crystal, space group, case, method, remark, vacuum work function [eV], experiment
VTaTe4, P2/m, "free-standing 2D crystal, 1 layer", HSEsol, doubtful: this k-mesh is coarse for a metal, 4.73, -
SnGeBi4Se8, -, "Pb incorporated on the Bi sublattice (site 3 of 4) in a sheet, 25% Pb", r²SCAN, doubtful, 5.60, -
TiWRuCu, P4mm, "(110) surface, 8.8 Å film", GGA-PBEsol, -, 4.65, -
rock-salt TiN, Fm-3m, "(001) surface, 4.2 Å film", revPBE, -, 2.44, TiN (Fm-3m): work function = 3.75 eV